We ran SevenNet-0 (machine-learned potential) on ScGaAl2N4 (P3m1, #156) (remark: without LO-TO splitting) and found that its top zone-centre optical mode is 781 cm⁻¹.
We ran GGA-PBEsol on K2SnGeCl6 (Pm, #6) and found that its calculated band gap E_g is 2.72 eV.
When ordered Ge0.25Si0.75O2 (Pmmm, #47) (15 GPa) is calculated with DFT-LDA, the average volume per atom is 7.7 Å³/atom.
When TiS2 (P-3m1, #164) (ε = +2.25% along [11-20], all other strain components zero) is calculated with DFT-LDA (remark: doubtful), the N(E) within ~0.2 eV of E_F is 0.190 states/eV per atom.
When Ba3ZrTi2O9 (Amm2, #38) (-1% (001) biaxial strain) is calculated with GGA-PBEsol (remark: doubtful: the result may have an error that comes from the set-up or the analysis), the directionally averaged hole effective mass (harmonic mean) is 1.296 m_e.
We ran MACE-MPA-0+D3(BJ) (machine-learned potential) on Al8P7As (Cm) (remark: without LO-TO splitting) and found that its top zone-centre optical mode is 433 cm⁻¹.
We ran GGA-PBEsol on rocksalt AgCl (Fm-3m, #225) and found that its modulus of rigidity (Hill average) is 7.73 GPa, its Young's modulus (Voigt–Reuss–Hill average) is 22.19 GPa, its C11 is 77.86 GPa, its C12 is 46.68 GPa and its C44 is 4.63 GPa. In the lab, AgCl (Fm-3m) shows a shear modulus of 7.1 GPa, a Young's modulus of 20 GPa, a C11 of 60.1 GPa (single crystal, 293 K, ultrasonic), a C12 of 36.1 GPa (cubic, single crystal, 298 K) and a C44 of 6.25 GPa (single crystal, 293 K, ultrasonic).
When TiSn3Se8 (R-3m) is calculated with LAK (remark: doubtful: it includes the strain energy of another functional's geometry), the formation energy is -0.51 eV/atom.
We ran GGA-PBE on a sheet of SnPtS4 and found that its CBM depth below vacuum is 4.91 eV.
When Al2GaBAs4 (P-42m) (+1.2% biaxial strain in the (001) plane) is calculated with r²SCAN+rVV10, the directionally averaged hole effective mass (harmonic mean) is 0.193 m_e.
We ran PBE+D3(BJ) on SnO (Pmn21) (+2% uniaxial strain along [001]) and found that its lattice parameter a is 3.338 Å, its unit-cell parameter b is 5.683 Å, its mass density is 5.910 g/cc, its avg. NN distance r_NN is 2.147 Å, its shortest O nearest-neighbour distance is 2.147 Å and its maximum first-shell bond length around oxygen is 2.158 Å. In the lab, unstrained SnO (tetragonal, P4/nmm) shows a density of 6.446 g/cm³ (273 K).
When BaSrCr2O6 (Fm-3m, #225) (using the BaSrMo2O6 cell parameters) is calculated with GGA-PBEsol, the avg. NN distance r_NN is 2.160 Å and the average Cr-site bond length (6 nearest neighbors) is 1.995 Å.